Calculated properties

cubic MgO (space group Fm-3m, cubic), Sn_{Mg} center, using elemental reference phases for the atomic chemical potentials by r2SCAN with HSE06 band edges (remark: an unsure finite-size correction; not checked against measurements) -> formation energy with Fermi level in mid gap 4.73 eV, most stable charge with Fermi level in mid gap 2 e
low quartz (SiO2), Pt_{i} center, using elemental reference phases for the atomic chemical potentials by r2SCAN with HSE06 band edges (remark: a lower state may be missing; not checked against measurements) -> formation energy with Fermi level in mid gap 4.84 eV, most stable charge with Fermi level in mid gap 0.00 e
alpha-Ge, Mg_{Ge} center, using elemental reference phases for the atomic chemical potentials by rev-vdW-DF2 with HSE06 band edges (remark: an unsure finite-size correction; not checked against measurements) -> formation energy with Fermi level in mid gap 1.21 eV, most stable charge with Fermi level in mid gap -2 e
zinc-blende ZnSe (space group F-43m), Sn on Se's site, with the pure elements as reservoirs by rev-vdW-DF2 with HSE06 band edges (remark: not checked against measurements) -> formation energy with Fermi level in mid gap 3.77 eV, most stable charge with Fermi level in mid gap 0.00 e
HfZrO4 (space group P-1), C on O's site, an ordered alloy, on the 2i site with 1 Hf + 2 Zr + 1 O neighbours at a mean 2.20 Å, with the pure elements as reservoirs by HSE (remark: not checked against measurements) -> formation energy with Fermi level in mid gap 8.17 eV, most stable charge with Fermi level in mid gap 3 e, formation energy with Fermi level at valence band top (charge +4) -2.50 eV, formation energy with Fermi level at valence band top (charge +3) 0.00 eV, formation energy with Fermi level at valence band top (charge +2) 3.03 eV, formation energy with Fermi level at valence band top (charge +1) 6.07 eV
ZrO2 (space group P42/nmc), C on Zr's site, with the pure elements as reservoirs by rev-vdW-DF2 with HSE06 band edges (remark: not checked against measurements) -> formation energy with Fermi level in mid gap 8.91 eV, most stable charge with Fermi level in mid gap 0.00 e
tetragonal perovskite BaTiO3, Nb_{Ti} center, using elemental reference phases for the atomic chemical potentials by r2SCAN with HSE06 band edges (remark: the perfect host is probably unstable at 0 K; not checked against measurements) -> formation energy with Fermi level in mid gap -0.19 eV, most stable charge with Fermi level in mid gap 1 e
cubic ordered In0.75Al0.25As (space group P-43m, cubic), Ge_{In} center, ordered compound, μi set to the pure elements by rev-vdW-DF2 with HSE06 band edges (remark: not checked against measurements) -> formation energy with Fermi level in mid gap 0.38 eV, most stable charge with Fermi level in mid gap 1 e
alpha-Sb2Te3, I_{Te} center, Wyckoff 6c, CN = 3 (Sb), d_avg = 3.00 Å, μi = μi(elemental phase) by r2SCAN+rVV10 with HSE06 band edges (remark: an unsure finite-size correction; not checked against measurements) -> formation energy with Fermi level in mid gap 0.08 eV, most stable charge with Fermi level in mid gap 1 e
wurtzite AlN (space group P63mc), Pt on Al's site, with the pure elements as reservoirs by HSE (remark: a hybrid suits this metal reservoir poorly; not checked against measurements) -> formation energy with Fermi level in mid gap 7.68 eV, most stable charge with Fermi level in mid gap 0.00 e, formation energy with Fermi level at valence band top (charge +2) 5.46 eV, formation energy with Fermi level at valence band top (charge +1) 6.06 eV, formation energy with Fermi level at valence band top (charge 0) 7.68 eV, formation energy with Fermi level at valence band top (charge -1) 10.50 eV
β-Ga2O3, Ge_{Ga} center, 4i lattice site bonded to 4 O, mean bond length 1.85 Å, formation energies referenced to the elements in their standard phases by rev-vdW-DF2 with HSE06 band edges (remark: not checked against measurements) -> formation energy with Fermi level in mid gap 0.12 eV, most stable charge with Fermi level in mid gap 1 e
hexagonal La2O3 (space group P-3m1, trigonal), Zr_{La} center, using elemental reference phases for the atomic chemical potentials by r2SCAN with HSE06 band edges (remark: a lower state may be missing; not checked against measurements) -> formation energy with Fermi level in mid gap -0.19 eV, most stable charge with Fermi level in mid gap 1 e
C-type Y2O3, Pd_{i} center, using elemental reference phases for the atomic chemical potentials by HSE (remark: a lower state may be missing; a hybrid suits this metal reservoir poorly; not checked against measurements) -> formation energy with Fermi level in mid gap 3.37 eV, most stable charge with Fermi level in mid gap 1 e, formation energy with Fermi level at valence band top (charge +4) -3.31 eV, formation energy with Fermi level at valence band top (charge +3) -2.56 eV, formation energy with Fermi level at valence band top (charge +2) -1.49 eV, formation energy with Fermi level at valence band top (charge +1) 0.54 eV
BN (space group F-43m), interstitial Mg, with the pure elements as reservoirs by r2SCAN with HSE06 band edges (remark: a lower state may be missing; not checked against measurements) -> formation energy with Fermi level in mid gap 13.18 eV, most stable charge with Fermi level in mid gap 2 e
wurtzite InN (space group P63mc), Ga on In's site, with the pure elements as reservoirs by HSE (remark: an unsure finite-size correction; not checked against measurements) -> formation energy with Fermi level in mid gap -0.88 eV, most stable charge with Fermi level in mid gap 0.00 e, formation energy with Fermi level at valence band top (charge 0) -0.88 eV
zinc-blende InAs, B_{i} center, using elemental reference phases for the atomic chemical potentials by HSE (remark: a lower state may be missing; not checked against measurements) -> formation energy with Fermi level in mid gap 3.41 eV, most stable charge with Fermi level in mid gap 1 e, formation energy with Fermi level at valence band top (charge +3) 3.00 eV, formation energy with Fermi level at valence band top (charge +1) 3.19 eV